Computed values

| Crystal | Space group | Theory | Result |
|---|---|---|---|
| Li2PdAl | F-43m | r2SCAN | minimum over directions of the r2SCAN phonon-limited resistivity ρ at 300 K 7.62 micro-ohm cm |
| Li2IrSn | F-43m | PBEsol | computed band gap 0.00 eV |